| Crystal | Symmetry | System | lab value | Functional | Result |
|---|---|---|---|---|---|
| tetragonal PbSnO2 | P4mm | - | - | rev-vdW-DF2 | volume 19.0 Å3/atom |
| CaNi2As2 | I4/mmm | (100) surface, 4.1 Å film | - | GGA-PBE | electron work function 4.68 eV |
| rhombohedral InScZnO4 | R3m | (11-20)-oriented surface, film 8.5 angstroms in thickness | - | GGA-PBE | EA 3.13 eV |
| orthorhombic AgAuO | Cmme | - | - | B3LYP | computed maximum gap around the Fermi energy 1.986 eV; computed gap between the highest occupied and lowest unoccupied levels 1.986 eV |
| AlBN2 | - | two-dimensional structure | - | RPBE | ionisation energy 5.03 eV |
| Ba2ZrNbO6 | Fm-3m | neutral Zr-on-Ba antisite, 30-atom cell | - | GGA-PBE | DOS near EF (about ±0.4 eV) 0.293 states/eV per atom |
| cubic VCoSi | F-43m | - | - | r2SCAN+rVV10 | computed maximum gap around the Fermi energy 0.807 eV; computed gap between the highest occupied and lowest unoccupied levels 0.807 eV |
| B1 lithium chloride | - | (110)-oriented surface, film 3.6 angstroms in thickness | bulk LiCl (NaCl structure, Fm-3m): band gap 9.3 eV | HSE | computed band gap 6.37 eV |
| anti-CdCl2-type diyttrium carbide | - | (11-20)-oriented surface, film 10.7 angstroms in thickness | - | r²SCAN | average nearest-neighbor distance 2.342 Å; slab thickness between the outermost nuclei 8.979 Å; minimum distance between any two atoms 2.286 Å |
| Nb2SC MAX phase | P63/mmc | (11-20)-oriented surface, film 6.5 angstroms in thickness | bulk Nb2SC (P63/mmc): band gap 0 eV (a metal, no gap) | r²SCAN | computed band gap 0.00 eV |
| hexagonal germanium oxide | - | (0001)-oriented surface, film 7.6 angstroms in thickness | - | optB88-vdW | ionisation energy 8.47 eV |
| monoclinic TeSe11 | C2 | - | - | PET-OMat-S+D3(BJ) (machine-learned potential) | bulk modulus B0 26 GPa |
| rhombohedral iron sesquisulfide | R-3c | - | - | GGA-PBEsol | volume 13.3 Å3/atom |
| tetragonal W2TaMoGe2Si6 | I4mm | - | - | DFT-LDA | DOS near EF (about ±0.4 eV) 0.253 states/eV per atom |
| cubic TiFe2C | Fm-3m | - | - | DFT-LDA | computed band gap 0.00 eV |
| B2 NiMn | Pm-3m | - | - | revPBE | DOS near EF (about ±0.2 eV) 0.720 states/eV per atom; average Fermi velocity 3.597 10⁵ m/s; spin polarization near the Fermi level -61.47 %; largest local magnetic moment (spin contribution) 3.575 μB |